Calculated properties

Task: estimate the GGA-PBEsol result for GaBSb2 in R3m, rhombohedral.
Answer: density 5.848 g/cm^3, mean nearest-neighbour distance 2.376 Å, a-axis length 3.995 Å, unit-cell edge length c 19.97 Å and average Ga-site bond length (4 nearest neighbors) 2.562 Å